According to r2SCAN, Ba2Ti6O11N2 (Cm) has a dE_g/dP of -4.1 meV/GPa, a theoretical dE_g/d ln V of 0.57 eV, a theoretical direct band gap deformation potential ∂Eg,dir/∂ln V of 1.37 eV and a bulk modulus B of 139 GPa.
According to r2SCAN+rVV10, VTe4 (P4/mcc) has a dE_g/dP of 42.7 meV/GPa, a theoretical dE_g/d ln V of -1.52 eV, a theoretical direct band gap deformation potential ∂Eg,dir/∂ln V of -0.94 eV, a logarithmic derivative of the magnetic moment with respect to volume of 0.82 and a bulk modulus B of 35.7 GPa.
At the r2SCAN+U level, vanadium fluorophosphate (V(PO4)F) (C2/c) shows a dE_g/dP of -0.8 meV/GPa, a theoretical dE_g/d ln V of 0.05 eV, a theoretical direct band gap deformation potential ∂Eg,dir/∂ln V of 0.17 eV, a logarithmic derivative of the magnetic moment with respect to volume of 0.19 and a bulk modulus B of 59.2 GPa.
At the r2SCAN level, BaSnO3 (Pnma) shows a dE_g/dP of 23.0 meV/GPa, a theoretical dE_g/d ln V of -1.31 eV, a theoretical direct band gap deformation potential ∂Eg,dir/∂ln V of -1.54 eV and a bulk modulus B of 56.7 GPa. Experimentally, BaSnO3 (cubic, Pm-3m) has a bulk modulus of 146 GPa (ceramic).
According to r2SCAN+rVV10, C24H10N2Na2O18Zn4 (C2/m) has a dE_g/dP of -20.2 meV/GPa, a theoretical dE_g/d ln V of 0.63 eV, a theoretical direct band gap deformation potential ∂Eg,dir/∂ln V of 0.35 eV and a bulk modulus B of 31.2 GPa.
At the r2SCAN level, tungsten trioxide (WO3) (Im-3) shows a dE_g/dP of 144 meV/GPa, a theoretical dE_g/d ln V of -6.53 eV, a theoretical direct band gap deformation potential ∂Eg,dir/∂ln V of -6.43 eV and a bulk modulus B of 45.3 GPa. In experiments on WO3 (P21/c), the bulk modulus is 27 GPa.
At the r2SCAN+rVV10 level, LaAuSnTe3 (P21/m) shows a dE_g/dP of -171 meV/GPa, a theoretical dE_g/d ln V of 6.39 eV, a theoretical direct band gap deformation potential ∂Eg,dir/∂ln V of 2.26 eV and a bulk modulus B of 37.4 GPa.
At the r2SCAN+U level, BiFe(BO3)2 (R-3) shows a dE_g/dP of -4.8 meV/GPa, a theoretical dE_g/d ln V of 0.73 eV, a theoretical direct band gap deformation potential ∂Eg,dir/∂ln V of 0.63 eV, a logarithmic derivative of the magnetic moment with respect to volume of 0.03 and a bulk modulus B of 152 GPa.